Calculated properties

Formula  Symmetry  Case  Functional  Remark  Result
Al2MnO4 spinel  Fd-3m  neutral missing manganese atom, 28 atoms per supercell, pure elements as reference  DFT (r2SCAN)  doubtful  formation energy 5.51 eV
(100) tetragonal rutile O2V surface  -  4.5 Å thick film  DFT (PBEsol)  -  mean distance to the nearest neighbour 1.789 Å; distance between the film's outermost nuclei 4.139 Å; shortest distance between two atoms 1.786 Å
(100) MoN2W surface  Imm2  8.5 Å thick film  DFT-LDA  -  work function 4.70 eV
Sn6V6Y  P6/mmm  -  DFT (PBEsol)  -  density of states within about 0.4 eV of the Fermi level 0.673 states/eV per atom